{"formula": "Fe3N4", "sg": "Fd-3m", "case": "on the lattice of Fe3O4", "xc": "DFT-PBE", "highest spin moment of any atom [μ_B]": 2.825}